At the r2SCAN level, hexagonal PdPtAl (P63/mmc, No. 194) shows an abs. cross section per particle volume (small sphere in water, 400–700 nm) of 21 μm²/μm³ and an abs. cross section per particle volume (small sphere in water, 700–1350 nm) of 4.6 μm²/μm³.
At the r2SCAN shifted to the HSE06 gap level, monoclinic SrRh2(SeO3)4 (P2/m, No. 10) shows a direct optical absorption onset E_onset at 1 μm⁻¹ of 3.44 eV, a computed offset of the absorption onset above the band gap of 0.19 eV, a direct optical absorption onset E_onset at 10 μm⁻¹ of 4.13 eV, an α_dir(589 nm) of 0.00 per μm and an ideal solar conversion efficiency of a 0.5 micron thick PV cell without phonon-assisted absorption of 1.2 %.
According to r2SCAN, tetragonal BaRh2B2 (I4/mmm, No. 139) has a number of electrons in occupied 5p states per Ba atom of 6.0, an occupied Ba 5p band center relative to the Fermi level of -13.76 eV, a number of electrons in occupied 4d states per Rh atom of 8.2, an occupied Rh 4d band center relative to the Fermi level of -3.51 eV, a number of electrons in occupied 2p states per B atom of 2.5 and an occupied B 2p band center relative to the Fermi level of -3.59 eV.
At the r2SCAN level, Cr4Mn2Zn3N3 (C2/c) shows a formation energy from the elements of -0.4 eV/atom.